First-principles data

Q: What does DFT (PBEsol) give for the (10-10) surface of FeSe in P63/mmc (9.7 Å film)?
A: The specific surface energy is 0.80 J/m².